Calculated properties

Compound & Symmetry & Case & Method & Average isomer shift relative to Ir metal [mm/s] \\
\hline
tetragonal strontium magnesium iridium germanide (Sr$_2$MgIr$_4$Ge$_3$) & P$\bar{4}$m2, #115 & Mössbauer signal from 193Ir nuclei & r2SCAN meta-GGA & 0.30 \\
BaSr3Ir2 & C2/m & 193Ir Mössbauer spectrum & r²SCAN+rVV10 & 2.41 \\
tetragonal lanthanum ruthenium iridium silicide (La$_2$RuIr$_3$Si$_4$) & P$\bar{4}$m2, #115 & Mössbauer signal from 193Ir nuclei & r2SCAN meta-GGA & -0.01 \\
tetragonal ordered SrIr$_2$Sn$_{0.5}$Ge$_{1.5}$ & P$\bar{4}$m2, #115 & Mössbauer signal from 193Ir nuclei & r2SCAN meta-GGA & 0.05 \\